Calculated properties

| crystal | symmetry | theory | DOS(E_F) [per eV per atom] |
|---|---|---|---|
| Mn₄Ga₁₁ | P1̄, no. 2 | r²SCAN | 0.34 |
| Sc2RuSi2 | C2/m | r²SCAN | 0.55 |
| SrGa₂Si₂ | I4/mmm, no. 139 | r²SCAN | 0.30 |
| La₃Ga₅TaO₁₄ | P321, no. 150 | r²SCAN | 0.15 |
| La₂YRh₄Sn₃ | P4̄m2, no. 115 | r²SCAN | 0.60 |
| V3Rh2Pd3 | Immm | r²SCAN | 0.77 |
| Ti3S4 | Cmmm | r²SCAN | 0.58 |
| Sc10Ga3Te3 | P-62m | r²SCAN | 0.57 |